r2SCAN run on Hf-for-Ta substitution in amorphous Ta4N, averaged over sites (remark: not checked against measurements; a learned potential made the glass) finished: E_f of the substitutional defect relative to bulk Hf and bulk Ta = -0.04 eV
RPBE on rescaled rev-vdW-DF2 geometries run on Pd in place of one Al atom in the top plane of the Al/Ir-terminated IrAl(110) surface (remark: the same calculation in rev-vdW-DF2 missed its lab check on pure metals) finished: E_f(Pd_Al) with respect to solid Pd and Al = 2.05 eV, solute segregation energy (zero at the corresponding site 4.4 Å deep, negative where this site is more stable) = -1.00 eV
RPBE on rescaled rev-vdW-DF2 geometries run on Sn-substituted C54-TiSi2(131) (one Ti site, 4.6 Å below the Si/Ti-terminated surface), c > b > a cell setting (remark: the same calculation in rev-vdW-DF2 missed its lab check on pure metals) finished: impurity formation energy E_form for Sn in place of Ti, relative to the elemental solids α-Sn and Ti = 4.07 eV
PBEsol on r2SCAN geometries run on Hf-for-Ta substitution in amorphous TaB2, averaged over sites (remark: not checked against measurements; a learned potential made the glass) finished: E_f of the substitutional defect relative to bulk Hf and bulk Ta = -0.52 eV
BEEF-vdW on rescaled rev-vdW-DF2 geometries run on Ru_Ta in ε-TaN(10-11) (N termination, site depth 0.9 Å) (remark: the same calculation in rev-vdW-DF2 missed its lab check on pure metals) finished: E_f(Ru_Ta) with respect to solid Ru and Ta = 1.96 eV, solute segregation energy (zero at the corresponding site 3.3 Å deep, negative where this site is more stable) = -0.92 eV
RPBE on r2SCAN geometries run on P-for-Ir substitution in amorphous Ir45Ta55, averaged over sites (remark: not checked against measurements; a learned potential made the glass; only 2 sites gave a value) finished: E_f of the substitutional defect relative to bulk P and bulk Ir = 0.38 eV
r2SCAN run on Sb-for-Ni substitution in amorphous Ni55W45, averaged over sites (remark: not checked against measurements; a learned potential made the glass) finished: E_f of the substitutional defect relative to bulk Sb and bulk Ni = 0.93 eV
BEEF-vdW on rescaled rev-vdW-DF2 geometries run on Mn at one Ti site 2.2 Å deep in the TiN(100) slab (remark: the same calculation in rev-vdW-DF2 missed its lab check on pure metals) finished: substitutional formation energy referenced to a free Mn atom and solid Ti = -0.36 eV, solute segregation energy (zero at the corresponding site 4.2 Å deep, negative where this site is more stable) = -0.20 eV
rev-vdW-DF2 run on H in place of one Ni atom 5.2 Å below the ferromagnetic Ni(100) surface, H sits at the side of the vacancy, whose formation is included (remark: this method missed its lab check on pure metals) finished: substitutional energy of H in place of Ni (H from ½ H2 gas, Ni to FM bulk Ni) = 1.34 eV
RPBE on rescaled rev-vdW-DF2 geometries run on Nb substituting for one Ti atom at a depth of 0.4 Å in Si/Ti-terminated TiSi(210), axes labelled so that b < c < a (remark: the same calculation in rev-vdW-DF2 missed its lab check on pure metals) finished: E_f(Nb_Ti) with respect to solid Nb and Ti = 0.32 eV, solute segregation energy (zero at the corresponding site 5.1 Å deep, negative where this site is more stable) = 0.12 eV
r2SCAN+rVV10 on rescaled rev-vdW-DF2 geometries run on one Pd atom filling a single W vacancy 1.2 Å beneath the Si-terminated (112) facet of tetragonal-phase WSi2 (remark: the same calculation in rev-vdW-DF2 missed its lab check on pure metals) finished: E_f(Pd_W) with respect to solid Pd and W = 0.56 eV, solute segregation energy (zero at the corresponding site 5.1 Å deep, negative where this site is more stable) = -0.90 eV
BEEF-vdW on rescaled rev-vdW-DF2 geometries run on Ir in place of one Cu atom 2.5 Å below the Cu(110) surface (remark: the same calculation in rev-vdW-DF2 missed its lab check on pure metals) finished: E_f(Ir_Cu) with respect to solid Ir and Cu = 0.42 eV, solute segregation energy (zero at the corresponding site 3.7 Å deep, negative where this site is more stable) = 0.23 eV
rev-vdW-DF2 run on Ta in place of one Mo atom 5.2 Å below the Mo(111) surface (remark: this method missed its lab check on pure metals) finished: E_f(Ta_Mo) with respect to solid Ta and Mo = -0.36 eV
r2SCAN run on W on Ru's site in amorphous Ru46W28N26, mean over sites (remark: not checked against measurements; a learned potential made the glass; only 2 sites gave a value) finished: E_f of the substitutional defect relative to bulk W and bulk Ru = -0.44 eV
RPBE on rescaled rev-vdW-DF2 geometries run on Nb in place of one Mo atom 4.6 Å below the Si-terminated hexagonal MoSi2(10-11) surface (remark: the same calculation in rev-vdW-DF2 missed its lab check on pure metals) finished: E_f(Nb_Mo) with respect to solid Nb and Mo = -0.15 eV
RPBE on r2SCAN geometries run on Ge-for-Ta substitution in amorphous Ta50N32O18, averaged over sites (remark: not checked against measurements; a learned potential made the glass) finished: E_f of the substitutional defect relative to bulk Ge and bulk Ta = 1.58 eV
RPBE on r2SCAN geometries run on In-for-W substitution in amorphous W39Si23N38, averaged over sites (remark: not checked against measurements; a learned potential made the glass) finished: E_f of the substitutional defect relative to bulk In and bulk W = 1.31 eV
BEEF-vdW on rescaled rev-vdW-DF2 geometries run on Ti substituting for one Si atom at a depth of 5.6 Å in Si-terminated ZrSi2(021), axes c < a < b, Ti relaxes off the site (remark: the same calculation in rev-vdW-DF2 missed its lab check on pure metals) finished: E_f(Ti_Si) with respect to solid Ti and Si = 1.07 eV
r2SCAN+rVV10 on rescaled rev-vdW-DF2 geometries run on H in place of one Ru atom 2.3 Å below the stepped Ru(10-15) surface, H sits at the side of the vacancy, whose formation is included (remark: the same calculation in rev-vdW-DF2 missed its lab check on pure metals; metastable, as the impurity lies lower away from the site) finished: substitution energy of H for Ru, H from gaseous ½ H2, Ru returned to solid Ru = 1.93 eV, solute segregation energy (zero at the corresponding site 3.9 Å deep, negative where this site is more stable) = -0.61 eV
r2SCAN run on Hf-for-Ru substitution in amorphous Ru80P20, averaged over sites (remark: not checked against measurements; a learned potential made the glass) finished: E_f of the substitutional defect relative to bulk Hf and bulk Ru = -1.75 eV
rev-vdW-DF2 run on Zn substituting for one Sc atom at a depth of 2.6 Å in Sc-terminated ScSi(010), b > a > c (remark: this method missed its lab check on pure metals) finished: E_f(Zn_Sc) with respect to solid Zn and Sc = 2.68 eV, solute segregation energy (zero at the corresponding site 4.8 Å deep, negative where this site is more stable) = 0.01 eV